We ran r2SCAN meta-GGA on an In atom (bonded to 5 O; 3.09 Å from the defect) at interstitial H (charge +1; as a hydroxyl; nearest metals Zn at 2.4 Å, In at 2.6 Å, In at 2.9 Å, In at 3.1 Å and Ga at 3.2 Å) in amorphous InGaZnO4 of low density (5.24 g/cm³) (remark: not checked against measurements; a learned potential made the glass; without the cell's charged background, about 0.2 eV higher per unit of positive charge; with the core hole its sign may differ) and found that its ΔEB(In 1s, initial state) with respect to the pristine-film In average is -0.10 eV and its defect-induced initial-state shift in the In 1s binding energy of the same atom is 0.15 eV. We ran r2SCAN meta-GGA on an In atom (bonded to 4 O and 1 H; to 5 O without the defect; 1.86 Å from the defect) at interstitial H (charge -1; as H on metal; nearest metals In at 1.8 Å, In at 1.9 Å, Ga at 3.1 Å, In at 3.2 Å and In at 3.4 Å) in amorphous In-Ga oxide (In:Ga = 3:1) (remark: not checked against measurements; a learned potential made the glass; usually not the lowest form at this charge; includes a lasting rearrangement of the glass; without the cell's charged background, about 0.2 eV higher per unit of positive charge; with the core hole its sign may differ) and found that its ΔEB(In 1s, initial state) with respect to the pristine-film In average is 0.51 eV and its defect-induced initial-state shift in the In 1s binding energy of the same atom is 0.49 eV. We ran r2SCAN meta-GGA on an In atom (bonded to 5 O; 2.43 Å from the defect) at interstitial H (charge -1; as a hydroxyl; nearest metals Zn at 2.4 Å, In at 2.4 Å, In at 2.8 Å, Zn at 3.0 Å and In at 3.0 Å) in amorphous In-Zn oxide (In:Zn = 1:2) (remark: not checked against measurements; a learned potential made the glass; it may ionize in a larger cell; metals trap two of the electrons, and in HSE06 such forms are almost never as stable as charge +1; without the cell's charged background, about 0.2 eV higher per unit of positive charge; with the core hole its sign may differ) and found that its ΔEB(In 1s, initial state) with respect to the pristine-film In average is 0.21 eV and its defect-induced initial-state shift in the In 1s binding energy of the same atom is 0.07 eV. We ran r2SCAN meta-GGA on an In atom (bonded to 5 O; to 6 O without the defect; 2.03 Å from the defect) at an O vacancy (charge 0; the missing O was bonded to 2 In and 1 Ga; nearest metals Ga at 1.7 Å, In at 1.9 Å, In at 2.0 Å, Ga at 3.7 Å and In at 3.7 Å) in a-In-Ga-O (cation ratio In:Ga = 1:1) (remark: not checked against measurements; a learned potential made the glass; the structure isn't a minimum in HSE06; with the core hole its sign may differ) and found that its ΔEB(In 1s, initial state) with respect to the pristine-film In average is 0.07 eV and its defect-induced initial-state shift in the In 1s binding energy of the same atom is 0.57 eV. When an In atom (bonded to 6 O; 3.97 Å from the defect) at interstitial H (charge +1; as a hydroxyl; nearest metals Zn at 2.4 Å, Zn at 2.5 Å, Ga at 2.6 Å, In at 2.7 Å and In at 2.8 Å) in non-crystalline In–Ga–Zn oxide with [In]:[Ga]:[Zn] = 4:2:3 is calculated with r2SCAN meta-GGA (remark: not checked against measurements; a learned potential made the glass; without the cell's charged background, about 0.2 eV higher per unit of positive charge; with the core hole its sign may differ), the ΔEB(In 1s, initial state) with respect to the pristine-film In average is 0.10 eV and the defect-induced initial-state shift in the In 1s binding energy of the same atom is 0.04 eV. When an In atom (bonded to 6 O; 2.44 Å from the defect) at interstitial H (charge +1; as a hydroxyl; nearest metals In at 2.4 Å, In at 2.4 Å, In at 2.8 Å, In at 2.9 Å and In at 3.3 Å) in a-In2O3 is calculated with r2SCAN meta-GGA (remark: not checked against measurements; a learned potential made the glass; without the cell's charged background, about 0.2 eV higher per unit of positive charge; with the core hole its sign may differ), the ΔEB(In 1s, initial state) with respect to the pristine-film In average is 0.17 eV and the defect-induced initial-state shift in the In 1s binding energy of the same atom is -0.04 eV. When an In atom (bonded to 6 O; to 5 O without the defect; 3.31 Å from the defect) at an O vacancy (charge +2; the missing O was bonded to 3 In and 1 Ga; nearest metals Ga at 2.1 Å, In at 2.5 Å, In at 2.5 Å, In at 2.7 Å and In at 3.3 Å) in non-crystalline In–Ga–Zn oxide with [In]:[Ga]:[Zn] = 3:1:1 is calculated with r2SCAN meta-GGA (remark: not checked against measurements; a learned potential made the glass; without the cell's charged background, about 0.2 eV higher per unit of positive charge; with the core hole its sign may differ), the ΔEB(In 1s, initial state) with respect to the pristine-film In average is 0.18 eV and the defect-induced initial-state shift in the In 1s binding energy of the same atom is 0.04 eV. We ran r2SCAN meta-GGA on an In atom (bonded to 6 O; to 5 O without the defect; 2.84 Å from the defect) at an O vacancy holding one H (charge -1; as H on metal; the missing O was bonded to 4 In; nearest metals In at 1.8 Å, In at 2.0 Å, In at 2.6 Å, In at 2.8 Å and In at 3.4 Å) in non-crystalline In–Ga–Zn oxide with [In]:[Ga]:[Zn] = 4:1:1 (remark: not checked against measurements; a learned potential made the glass; it may ionize in a larger cell; metals trap two of the electrons, and in HSE06 such forms are almost never as stable as charge +1; without the cell's charged background, about 0.2 eV higher per unit of positive charge; with the core hole its sign may differ) and found that its ΔEB(In 1s, initial state) with respect to the pristine-film In average is 0.40 eV and its defect-induced initial-state shift in the In 1s binding energy of the same atom is 0.43 eV. We ran r2SCAN meta-GGA on an In atom (bonded to 5 O; 3.80 Å from the defect) at interstitial H (charge -1; as H on metal; nearest metals Zn at 1.7 Å, In at 2.0 Å, Zn at 2.5 Å, Ga at 3.1 Å and Zn at 3.1 Å) in non-crystalline In–Ga–Zn oxide with [In]:[Ga]:[Zn] = 1:1:2 (remark: not checked against measurements; a learned potential made the glass; usually not the lowest form at this charge; without the cell's charged background, about 0.2 eV higher per unit of positive charge; with the core hole its sign may differ) and found that its ΔEB(In 1s, initial state) with respect to the pristine-film In average is 0.30 eV and its defect-induced initial-state shift in the In 1s binding energy of the same atom is 0.04 eV. When an In atom (neighbours O at 2.02, 2.12, 2.13, 2.17 and 2.23 Å; nearest metal In at 3.22 Å; 2.8 Å from the defect) at interstitial H (charge +1; as a hydroxyl; nearest metals In at 2.6 Å, In at 2.6 Å, In at 2.7 Å, In at 2.8 Å and In at 2.8 Å) in a-In-Zn-O (cation ratio In:Zn = 1:1) is calculated with r2SCAN meta-GGA (remark: not checked against measurements; a learned potential made the glass; includes a lasting rearrangement of the glass; without the cell's charged background, about 0.2 eV higher per unit of positive charge; with the core hole its sign may differ), the ΔEB(In 1s, initial state) with respect to the pristine-film In average is 0.18 eV and the defect-induced initial-state shift in the In 1s binding energy of the same atom is -0.38 eV. We ran r2SCAN meta-GGA on an In atom (bonded to 5 O; to 6 O without the defect; 2.53 Å from the defect) at an O vacancy holding one H (charge +1; as H on metal; the missing O was bonded to 2 In and 2 Zn; nearest metals In at 2.1 Å, Zn at 2.2 Å, In at 2.5 Å, Zn at 2.7 Å and Zn at 2.7 Å) in amorphous In-Zn oxide (In:Zn = 1:3) (remark: not checked against measurements; a learned potential made the glass; without the cell's charged background, about 0.2 eV higher per unit of positive charge; with the core hole its sign may differ) and found that its ΔEB(In 1s, initial state) with respect to the pristine-film In average is 0.23 eV and its defect-induced initial-state shift in the In 1s binding energy of the same atom is 0.36 eV. When an In atom (bonded to 5 O; 3.27 Å from the defect) at interstitial H (charge -1; as H on metal; nearest metals In at 1.8 Å, In at 2.0 Å, Ga at 3.2 Å, In at 3.3 Å and Zn at 3.5 Å) in amorphous In-Ga-Zn oxide (In:Ga:Zn = 10:1:1) is calculated with r2SCAN meta-GGA (remark: not checked against measurements; a learned potential made the glass; usually not the lowest form at this charge; without the cell's charged background, about 0.2 eV higher per unit of positive charge; with the core hole its sign may differ), the ΔEB(In 1s, initial state) with respect to the pristine-film In average is 0.16 eV and the defect-induced initial-state shift in the In 1s binding energy of the same atom is 0.04 eV. We ran r2SCAN meta-GGA on an In atom (bonded to 5 O; 2.98 Å from the defect) at interstitial H (charge +1; as a hydroxyl; nearest metals Zn at 2.4 Å, In at 2.5 Å, In at 2.7 Å, Ga at 3.0 Å and In at 3.0 Å) in non-crystalline In–Ga–Zn oxide with [In]:[Ga]:[Zn] = 3:1:2 (remark: not checked against measurements; a learned potential made the glass; without the cell's charged background, about 0.2 eV higher per unit of positive charge; with the core hole its sign may differ) and found that its ΔEB(In 1s, initial state) with respect to the pristine-film In average is 0.45 eV and its defect-induced initial-state shift in the In 1s binding energy of the same atom is 0.09 eV. When an In atom (bonded to 5 O; to 6 O without the defect; 2.22 Å from the defect) at an O vacancy (charge +2; the missing O was bonded to 1 In, 1 Ga and 1 Zn; nearest metals In at 2.2 Å, Zn at 2.3 Å, Ga at 2.8 Å, Zn at 3.1 Å and Zn at 3.4 Å) in non-crystalline In–Ga–Zn oxide with [In]:[Ga]:[Zn] = 1:1:4 is calculated with r2SCAN meta-GGA (remark: not checked against measurements; a learned potential made the glass; without the cell's charged background, about 0.2 eV higher per unit of positive charge; with the core hole its sign may differ), the ΔEB(In 1s, initial state) with respect to the pristine-film In average is 0.83 eV and the defect-induced initial-state shift in the In 1s binding energy of the same atom is 0.70 eV. When an In atom (bonded to 5 O; 2.90 Å from the defect) at interstitial H (charge -1; as a hydroxyl; nearest metals Ga at 2.4 Å, In at 2.7 Å, In at 2.9 Å, Zn at 2.9 Å and In at 3.1 Å) in non-crystalline In–Ga–Zn oxide with [In]:[Ga]:[Zn] = 2:1:1 is calculated with r2SCAN meta-GGA (remark: not checked against measurements; a learned potential made the glass; the structure isn't a minimum in HSE06; it may ionize in a larger cell; metals trap two of the electrons, and in HSE06 such forms are almost never as stable as charge +1; includes a lasting rearrangement of the glass; without the cell's charged background, about 0.2 eV higher per unit of positive charge; with the core hole its sign may differ), the ΔEB(In 1s, initial state) with respect to the pristine-film In average is 0.15 eV and the defect-induced initial-state shift in the In 1s binding energy of the same atom is -0.05 eV. When an In atom (bonded to 5 O; to 4 O without the defect; 2.53 Å from the defect) at interstitial H (charge -1; as a hydroxyl; nearest metals Zn at 2.4 Å, In at 2.5 Å, In at 2.5 Å, In at 2.6 Å and In at 2.9 Å) in non-crystalline In–Ga–Zn oxide with [In]:[Ga]:[Zn] = 2:3:1 is calculated with r2SCAN meta-GGA (remark: not checked against measurements; a learned potential made the glass; metals trap two of the electrons, and in HSE06 such forms are almost never as stable as charge +1; includes a lasting rearrangement of the glass; without the cell's charged background, about 0.2 eV higher per unit of positive charge; with the core hole its sign may differ), the ΔEB(In 1s, initial state) with respect to the pristine-film In average is 0.17 eV and the defect-induced initial-state shift in the In 1s binding energy of the same atom is -0.34 eV. We ran r2SCAN meta-GGA on an In atom (with a share of the trapped electrons; neighbours O at 2.09, 2.14, 2.26 and 2.62 Å; nearest metal Ga at 2.63 Å; 2.09 Å from the defect) at an O vacancy holding one H (charge -1; as H on metal; the missing O was bonded to 2 In, 1 Ga and 1 Zn; nearest metals In at 2.1 Å, Zn at 2.1 Å, Ga at 2.1 Å, In at 2.2 Å and Zn at 3.3 Å) in amorphous In-Ga-Zn oxide (In:Ga:Zn = 2:1:3) (remark: not checked against measurements; a learned potential made the glass; metals trap two of the electrons, and in HSE06 such forms are almost never as stable as charge +1; includes a lasting rearrangement of the glass; without the cell's charged background, about 0.2 eV higher per unit of positive charge; with the core hole its sign may differ) and found that its ΔEB(In 1s, initial state) with respect to the pristine-film In average is 0.48 eV and its defect-induced initial-state shift in the In 1s binding energy of the same atom is 0.28 eV. When an In atom (neighbours O at 2.03, 2.09, 2.11, 2.26 and 2.28 Å; nearest metal In at 2.99 Å; 2.39 Å from the defect) at interstitial H (charge +1; as a hydroxyl; nearest metals In at 2.4 Å, Zn at 2.5 Å, In at 2.6 Å, Zn at 2.9 Å and In at 3.2 Å) in a-In-Zn-O (cation ratio In:Zn = 5:1) is calculated with r2SCAN meta-GGA (remark: not checked against measurements; a learned potential made the glass; without the cell's charged background, about 0.2 eV higher per unit of positive charge; with the core hole its sign may differ), the ΔEB(In 1s, initial state) with respect to the pristine-film In average is 0.30 eV and the defect-induced initial-state shift in the In 1s binding energy of the same atom is 0.51 eV. We ran r2SCAN meta-GGA on an In atom (bonded to 5 O; 3.90 Å from the defect) at an O vacancy holding two H (charge +2; as one H on metal and a hydroxyl; the missing O was bonded to 4 In; nearest metals In at 2.1 Å, In at 2.2 Å, In at 2.7 Å, In at 3.1 Å and In at 3.5 Å) in amorphous In-Zn oxide (In:Zn = 2:1) (remark: not checked against measurements; a learned potential made the glass; without the cell's charged background, about 0.2 eV higher per unit of positive charge; with the core hole its sign may differ) and found that its ΔEB(In 1s, initial state) with respect to the pristine-film In average is 0.17 eV and its defect-induced initial-state shift in the In 1s binding energy of the same atom is -0.11 eV. We ran r2SCAN meta-GGA on an In atom (neighbours O at 2.12, 2.17, 2.20 and 2.33 Å; H at 1.73 Å; nearest metal Zn at 3.02 Å; 1.73 Å from the defect) at an O vacancy holding one H (charge -1; as H on metal; the missing O was bonded to 3 In; nearest metals In at 2.1 Å, In at 2.1 Å, In at 2.3 Å, In at 3.5 Å and Zn at 3.5 Å) in amorphous In-Zn oxide (In:Zn = 1:5) (remark: not checked against measurements; a learned potential made the glass; it may ionize in a larger cell; metals trap two of the electrons, and in HSE06 such forms are almost never as stable as charge +1; without the cell's charged background, about 0.2 eV higher per unit of positive charge; with the core hole its sign may differ) and found that its ΔEB(In 1s, initial state) with respect to the pristine-film In average is 0.19 eV and its defect-induced initial-state shift in the In 1s binding energy of the same atom is -0.14 eV. When an In atom (bonded to 6 O; 3.96 Å from the defect) at an O vacancy holding one H (charge -1; as H on metal; the missing O was bonded to 1 In and 3 Ga; nearest metals In at 2.0 Å, Ga at 2.1 Å, Ga at 2.2 Å, Ga at 2.4 Å and Ga at 3.2 Å) in amorphous In-Ga oxide (In:Ga = 1:2) is calculated with r2SCAN meta-GGA (remark: not checked against measurements; a learned potential made the glass; metals trap two of the electrons, and in HSE06 such forms are almost never as stable as charge +1; without the cell's charged background, about 0.2 eV higher per unit of positive charge; with the core hole its sign may differ), the ΔEB(In 1s, initial state) with respect to the pristine-film In average is 0.04 eV and the defect-induced initial-state shift in the In 1s binding energy of the same atom is 0.10 eV. We ran r2SCAN meta-GGA on an In atom (bonded to 6 O; 2.94 Å from the defect) at interstitial H (charge +1; as a hydroxyl; nearest metals Ga at 2.4 Å, In at 2.6 Å, In at 2.9 Å, In at 2.9 Å and In at 3.1 Å) in non-crystalline In–Ga–Zn oxide with [In]:[Ga]:[Zn] = 3:2:1 (remark: not checked against measurements; a learned potential made the glass; includes a lasting rearrangement of the glass; without the cell's charged background, about 0.2 eV higher per unit of positive charge; with the core hole its sign may differ) and found that its ΔEB(In 1s, initial state) with respect to the pristine-film In average is -0.20 eV and its defect-induced initial-state shift in the In 1s binding energy of the same atom is 0.13 eV. We ran r2SCAN meta-GGA on an In atom (bonded to 5 O; 2.68 Å from the defect) at interstitial H (charge +1; as a hydroxyl; nearest metals Zn at 2.5 Å, Zn at 2.6 Å, In at 2.7 Å, In at 3.0 Å and Zn at 3.3 Å) in non-crystalline In–Ga–Zn oxide with [In]:[Ga]:[Zn] = 5:1:6 (remark: not checked against measurements; a learned potential made the glass; without the cell's charged background, about 0.2 eV higher per unit of positive charge; with the core hole its sign may differ) and found that its ΔEB(In 1s, initial state) with respect to the pristine-film In average is -0.06 eV and its defect-induced initial-state shift in the In 1s binding energy of the same atom is -0.11 eV. We ran r2SCAN meta-GGA on an In atom (with a share of the trapped electrons; neighbours O at 2.08, 2.13, 2.19, 2.29 and 2.42 Å; nearest metal In at 3.03 Å; 2.13 Å from the defect) at an O vacancy (charge 0; the missing O was bonded to 4 In; nearest metals In at 1.9 Å, In at 2.1 Å, In at 2.2 Å, In at 2.6 Å and In at 3.6 Å) in a-In-Ga-O (cation ratio In:Ga = 2:1) (remark: not checked against measurements; a learned potential made the glass; it may ionize in a larger cell; with the core hole its sign may differ) and found that its ΔEB(In 1s, initial state) with respect to the pristine-film In average is 0.22 eV and its defect-induced initial-state shift in the In 1s binding energy of the same atom is 0.45 eV.